Calculated properties

Cd2HgTe3 (space group Cmc21) by Stillinger-Weber (force field) → energy of mixing from HgTe and CdTe in the P63mc structure 0.009 meV/atom